Task: estimate the r2SCAN+rVV10 result for C10H10CoN12O2 in No. 14.
Answer: nearest-neighbour bond length d(O–H) 0.98 Å, nearest-neighbour bond length d(C–H) 1.08 Å, shortest N–N distance 1.31 Å, nearest-neighbour bond length d(C–N) 1.33 Å and nearest-neighbour bond length d(Co–O) 2.07 Å

Task: estimate the r2SCAN+rVV10 result for RbAg2SbS4 in No. 121.
Answer: nearest-neighbour bond length d(Sb–S) 2.35 Å, nearest-neighbour bond length d(Ag–S) 2.61 Å and nearest-neighbour bond length d(Rb–S) 3.25 Å

Q: What does r2SCAN give for HfNiC in P-62m?
A: The nearest-neighbour bond length d(Ni–C) is 2.22 Å and the nearest-neighbour bond length d(Hf–C) is 2.38 Å.

Task: estimate the r2SCAN+rVV10 result for SrAl2Se4 in Cccm.
Answer: nearest-neighbour bond length d(Al–Se) 2.38 Å and nearest-neighbour bond length d(Sr–Se) 3.24 Å

Q: What does r2SCAN give for SrFeRuGe2 in I-4m2?
A: The nearest-neighbour bond length d(Fe–Ge) is 2.45 Å, the nearest-neighbour bond length d(Ru–Ge) is 2.45 Å and the nearest-neighbour bond length d(Sr–Ge) is 3.22 Å.

Task: estimate the r2SCAN result for Ra3EuNb2O9 in P-3m1.
Answer: nearest-neighbour bond length d(Nb–O) 1.93 Å, nearest-neighbour bond length d(Eu–O) 2.36 Å and nearest-neighbour bond length d(Ra–O) 2.97 Å

Task: estimate the r2SCAN result for Fe3Ga2 in R-3m.
Answer: shortest Fe–Fe distance 2.48 Å and nearest-neighbour bond length d(Fe–Ga) 2.50 Å

Q: What does r2SCAN+rVV10 give for KCeCuCl6 in No. 15?
A: The nearest-neighbour bond length d(Cu–Cl) is 2.37 Å, the nearest-neighbour bond length d(Ce–Cl) is 2.64 Å and the nearest-neighbour bond length d(K–Cl) is 3.07 Å.

Q: What does r2SCAN give for Sc5Co in No. 12?
A: The nearest-neighbour bond length d(Sc–Co) is 2.65 Å and the shortest Sc–Sc distance is 3.07 Å.

Q: What does r2SCAN give for Mg5Al2 in C2/m?
A: The shortest Al–Al distance is 2.97 Å and the shortest Mg–Mg distance is 2.99 Å.

Task: estimate the r2SCAN result for LaNi2Ag3 in P6/mmm.
Answer: nearest-neighbour bond length d(Ni–Ag) 2.66 Å and nearest-neighbour bond length d(La–Ni) 3.11 Å

Q: What does r2SCAN give for Ga2Sn3 in No. 167?
A: The shortest Ga–Ga distance is 2.76 Å and the nearest-neighbour bond length d(Ga–Sn) is 2.83 Å.

Q: What does r2SCAN+rVV10 give for Y5NiSb2 in No. 62?
A: The nearest-neighbour bond length d(Y–Ni) is 2.72 Å and the nearest-neighbour bond length d(Y–Sb) is 3.09 Å.

Q: What does r2SCAN+rVV10 give for BiHgN in C2/m?
A: The shortest N–N distance is 1.10 Å and the nearest-neighbour bond length d(Bi–Hg) is 2.90 Å.

Q: What does r2SCAN+U give for CuPtAsO6 in No. 15?
A: The nearest-neighbour bond length d(As–O) is 1.83 Å, the nearest-neighbour bond length d(Pt–O) is 1.95 Å and the nearest-neighbour bond length d(Cu–O) is 2.02 Å.

Q: What does r2SCAN give for CoRhIr2 in No. 139?
A: The nearest-neighbour bond length d(Co–Ir) is 2.66 Å and the nearest-neighbour bond length d(Rh–Ir) is 2.66 Å.